Calculated properties

r²SCAN gives Sr3MgZn (space group Cmcm) a real part of the dielectric constant at a wavelength of 633 nm of -7.0 and an imaginary part of the dielectric function at 633 nm of 5.9.

r²SCAN predicts that SrCaSi2 (space group Amm2) has an average QTAIM atomic volume of Sr of 20.6 Å3, an average QTAIM atomic volume of Ca of 15.8 Å3 and an average QTAIM atomic volume of Si of 33.3 Å3.

r²SCAN predicts that Pd6InSn (space group P4/mmm) has a formation energy of -0.48 eV per atom.

r²SCAN predicts that La2GaAl2Si (space group P-6m2) has a dNN(Al–Si) of 2.48 angstrom, a dNN(Ga–Al) of 2.48 angstrom and a dNN(La–Al) of 3.33 angstrom.

r²SCAN+rVV10 predicts that Ca3YSb2 (space group Immm) (remark: metallic, and in good metals electrons carry most of the heat) has a bulk/shear modulus ratio of 1.43, a speed of sound (longitudinal) of 4.53 km s⁻¹, a transverse acoustic velocity of 2.73 km s⁻¹, an average elastic wave velocity vm of 3.02 km s⁻¹, a Debye temperature (ΘD) of 287 K and a minimum lattice thermal conductivity κ_min of 0.57 W m-1 K-1.

r²SCAN predicts that Mg16Al13 (space group Cm) has a PDOS(EF) of aluminum 3p orbitals per eV per atom of Al of 0.31.

r²SCAN predicts that SrRhZn2Ga (space group P4/mmm) has a mean net atomic charge of Sr from Bader analysis of 1.40 e, a mean net atomic charge of Rh from Bader analysis of -1.22 e, a mean net atomic charge of Zn from Bader analysis of -0.06 e and a mean net atomic charge of Ga from Bader analysis of -0.06 e.

r²SCAN+U gives ZnVSF5 (space group P-1) a 2p orbital population per F atom (occupied states) of 5.6 and a centre of gravity of the occupied F 2p states with respect to the top of the valence band of -4.87 eV.

r²SCAN gives La3NiSn7 (space group Amm2) a plasma energy of 3.06 eV, a Fermi velocity vF (rms) of 4.87 ×10⁵ m/s, a ρ0 × λ of 28.9 ×10⁻¹⁶ Ω m², a lowest Drude plasma frequency of 2.10 eV, a highest plasma frequency ωp in any direction of 3.72 eV and an electrical resistivity times electron mean free path (ρ·λ) for transport along the best axis of 20.9 ×10⁻¹⁶ Ω m².

Experiment gives SnTa2O6 (C2/c) a refractive index of 2.418 (at 589 nm, middle principal value). r²SCAN shifted to the HSE06 gap gives SnTa2O6 (space group C2/c) a real part of the refractive index at 589 nm with the electric field 42° off the a axis of 2.34, a refractive index for 589 nm light polarised parallel to the b-axis of 2.36 and a RI at 589 nm (44° from the c axis) of 2.53.

r²SCAN+rVV10 predicts that Ag2Al2Te3Se (space group C2) has a centre of gravity of the occupied Te 5p states with respect to the top of the valence band of -2.55 eV, a 4p orbital population per Se atom (occupied states) of 4.7 and a centre of gravity of the occupied Se 4p states with respect to the top of the valence band of -3.26 eV.

r²SCAN gives Cs2ReClF6 (space group C2/m) a 2p orbital population per F atom (occupied states) of 5.5 and a centre of gravity of the occupied F 2p states with respect to the top of the valence band of -5.12 eV.

r²SCAN gives Rb2IrAgH6 (space group P-3m1) an in-plane (ab) electron effective mass of 1.1 m_e and an electron m* (∥ c) of 0.62 m_e.

HSE06 predicts that FePdPt2O6 (space group Cmmm) has a calculated minimum direct band gap of 1.92 eV and a calculated band-gap energy (incl. SOC) of 1.73 eV.

r²SCAN+rVV10 predicts that Rb2PaNp2Se6 (space group C2/m) has an average QTAIM atomic volume of Rb of 29.6 Å3, an average QTAIM atomic volume of Pa of 21.6 Å3, an average QTAIM atomic volume of Np of 22.3 Å3 and an average QTAIM atomic volume of Se of 39.2 Å3.

HSE06 predicts that C9H13NO4 (space group Cc) has a calculated band gap Eg of 4.32 eV.

r²SCAN predicts that Ta2CuAu (space group P4mm) has a calculated band-gap energy (incl. SOC) of 0.00 eV.

r²SCAN predicts that BaMg2Sn2 (space group I4/mmm) has an unsigned quadrupole coupling constant (QCC) of Mg of 1.46 MHz, a highest-frequency Mg NQR line of 0.439 MHz, an electric field gradient Vzz at Sn of 18.2 ×10²¹ V/m² and a η of the EFG at Sn of 0.00.

r²SCAN predicts that ScZr2Ag (space group Cm) has a formation energy of -0.02 eV per atom.

r²SCAN predicts that TbNi10Si2 (space group P4/nmm) has a reflectance at a wavelength of 450 nm of 60 %, a reflectance at a wavelength of 550 nm of 61 %, a reflectance at a wavelength of 633 nm of 60 % and a reflectance at a wavelength of 650 nm of 61 %.

r²SCAN predicts that Na2OsF6 (space group P-31m) has a cohesive energy including spin-orbit coupling of 4.13 eV per atom.

r²SCAN+U predicts that AgNi(SO4)F (space group P-1) has a conduction-band effective mass of 22.00 m_e.

r²SCAN+rVV10 predicts that 1T-VSeS (space group P3m1) has a PDOS(EF) of vanadium 3d orbitals per eV per atom of V of 0.75, a PDOS(EF) of selenium 4p orbitals per eV per atom of Se of 0.11 and a PDOS(EF) of sulfur 3p orbitals per eV per atom of S of 0.067.

r²SCAN predicts that Sc3PSe2 (space group C2/m) has a 3d orbital population per Sc atom (occupied states) of 1.9, a DOS-weighted average of E − EF over occupied Sc 3d states of -3.27 eV, a 3p orbital population per P atom (occupied states) of 4.1, a DOS-weighted average of E − EF over occupied P 3p states of -3.72 eV, a 4p orbital population per Se atom (occupied states) of 4.8 and a DOS-weighted average of E − EF over occupied Se 4p states of -4.83 eV.

r²SCAN predicts that Rh2Pd2Pt (space group Cmcm) has an elastic stiffness constant C11 of 334 GPa, an elastic stiffness constant C12 of 186 GPa, an elastic stiffness constant C13 of 188 GPa, an elastic stiffness constant C22 of 305 GPa, an elastic stiffness constant C23 of 188 GPa and an elastic stiffness constant C33 of 334 GPa.

r²SCAN gives AgZn2Al6 (space group C2/c) a product of resistivity and electron mean free path along the least favourable axis of 12.0 ×10⁻¹⁶ Ω m².

r²SCAN+rVV10 predicts that C2H2F3NO (space group P212121) has an unsigned quadrupole coupling constant (QCC) of N of 4.04 MHz and a highest-frequency N NQR line of 3.53 MHz.

r²SCAN+rVV10 gives C6H14N2O9 (space group C2/c) a formation energy of -0.80 eV per atom.

r²SCAN predicts that NdPtAl (space group Pnma) has an elastic stiffness constant C11 of 154 GPa, an elastic stiffness constant C12 of 81.0 GPa, an elastic stiffness constant C13 of 93.1 GPa, an elastic stiffness constant C22 of 148 GPa, an elastic stiffness constant C23 of 99.3 GPa and an elastic stiffness constant C33 of 136 GPa.

r²SCAN+rVV10 gives C10H8CdN2O2S2 (space group P21/c) an unsigned quadrupole coupling constant (QCC) of S of 33.2 MHz and a highest-frequency S NQR line of 16.9 MHz.

r²SCAN predicts that BaW2O4(PO4)2 (space group P21/c) has a formation energy of -2.55 eV per atom.

r²SCAN predicts that Y3Pt2Ga4 (space group C2/m) has a spectral position of the reflectivity minimum of 390 nm and a dip reflectivity R_dip of 41 %.